Calculated properties

Formula; Symmetry; System; Functional; Remark; Result
rhodium cluster (n = 2) on a bare RuO2(110) substrate; -; lowest heaped or upright form; PBEsol; the slab's magnetism may be an artefact; "shortest intracluster Rh–Rh distance 2.19 Å; distance to the nearest surface O atom 1.95 Å; Q_Bader of the cluster 0.60 e; net Hirshfeld spin moment of the cluster 2.1 μ_B; cluster adhesion energy referenced to the unrelaxed gas-phase cluster in its supported shape (positive means bound) 2.83 eV"
F-doped amorphous In-Zn-O (one F_O, In:Zn = 1:1); -; at an O site originally bonded to Zn at 1.96 Å, In at 2.09 Å, In at 2.14 Å, Zn at 2.22 Å; HSE06; "a learned potential made the glass; not checked against measurements; one site in one model"; "reaction energy E_r for occupying the vacant O site from ½F2 (charge state going from 0 to +1, electron chemical potential at the CBM, negative if downhill) -4.82 eV; reaction energy E_r for occupying the vacant O site from ½F2 (charge state going from +2 to +1, electron chemical potential at the CBM, negative if downhill) -4.05 eV"
SiH2I2* on the Ni-terminated δ-Ni2Si(100) surface (axes b < a < c); -; -; rev-vdW-DF2; "this method missed its lab check; an adsorbate has partly split; some starts fell apart, so it may be short-lived"; "adsorption energy, with more negative values meaning stronger binding -2.64 eV; formation energy relative to HI(g), SiH4(g) and H2(g) -3.97 eV"
InGaZnO4 in the amorphous phase; -; "O atom (bonded to 1 In, 1 Ga and 2 Zn; 3.15 Å from the defect) at an O vacancy (charge 0; the missing O was bonded to 1 In, 1 Ga and 1 Zn; nearest metals In at 1.4 Å, Ga at 1.6 Å, Zn at 2.3 Å, Zn at 2.8 Å and Zn at 3.0 Å)"; r²SCAN; "not checked against measurements; a learned potential made the glass; with the core hole its sign may differ"; "O 1s binding energy shift in the initial-state approximation, relative to the O mean in the pristine film 0.38 eV; ΔE_B(O 1s, initial state) with respect to the same site in the defect-free cell 0.02 eV"
bare (110) face of RuAl; -; "surface Ru atom (bonded to 6 Al and 4 Ru, and to N of the adsorbate; 0.2 Å above the adsorbate-free surface's top heavy atom) beside intact adsorbed SiH3(NMe2), coverage 1.00 per nm²"; r²SCAN+rVV10; at best metastable, as a reacted form is lower; "d_min(Ru–Al) 2.58 Å; longest Ru–Al bond 2.71 Å; d_min(Ru–Ru) 3.00 Å; largest bond length d(Ru–Ru) 3.13 Å; Ru–N bond length to the adsorbate 2.31 Å"
4H-SiC; P63mc; Mg on Si's site next to interstitial H, 4H polytype, charge +1, spin 1, on the quasi-cubic site of Si, about Cs symmetry; DD-PBE0 on HSE06 geometries; -; "sum of C atomic spin populations 1.82 electrons; sum of H atomic spin populations 0.00 electrons; sum of Mg atomic spin populations 0.09 electrons; sum of Si atomic spin populations 0.09 electrons"
antipolar orthorhombic (Pbca) Hf0.5Zr0.5O2 with La on 12.5% of the cation sites, Ge on 6.25% of the cation sites and compensating vacancies on 3.12% of the O sites; -; stress-free, one quasi-random Hf13Zr13La4Ge2O62 cell; LDA; not checked against measurements; energy relative to the polar orthorhombic Pca2_1 phase -2.3 meV per formula unit
diffusion of the Mo vacancy along the coincidence interface of tetragonal MoSi2(110) with bcc Ta(110); -; matched at 3:7 surface cells, rotated by 24.7°, Ta strained by 1.4% and -3.1%; PBEsol; "the same calculation in r2SCAN missed its lab check; an idealized interface"; "migration energy barrier in the [-111] direction 3.70 eV; in-plane diffusion barrier normal to [-111] 3.79 eV; lowest-direction migration energy relative to bulk -1.92 eV; migration barrier in the easiest direction minus the bulk's, plus the segregation energy -2.95 eV"